Computed values

trigonal Ga2Ni2Mg (space group P-3m1, no. 164) | r²SCAN | plasma frequency: 5.99 eV | rms Fermi velocity: 6.86 ×10⁵ m/s | resistivity times mean free path: 9.60 ×10⁻¹⁶ Ω m² | lowest plasma frequency: 5.82 eV | highest plasma frequency: 6.31 eV | resistivity times mean free path along best axis: 9.19 ×10⁻¹⁶ Ω m²
rhombohedral TiCe3K3S8 (space group R-3m, no. 166) | r2SCAN+rVV10 | site moments (Ce): 0.94 μB | site moments (Ti): 0.13 μB
trigonal Ti2PtTe6 (space group P-31m, no. 162) | r2SCAN+rVV10 | mean interband ε2 from 800 to 2500 nm: 17
stannite-type GaZn2CuSe4 | r2SCAN shifted to the HSE06 gap | refractive index at long wavelengths: 2.62 | electronic permittivity: 6.87 | refractive index at 589 nm: 2.91 | birefringence at long wavelengths: 0.026 | birefringence at 589 nm: 0.072 | onset of direct absorption at 1 per μm: 1.88 eV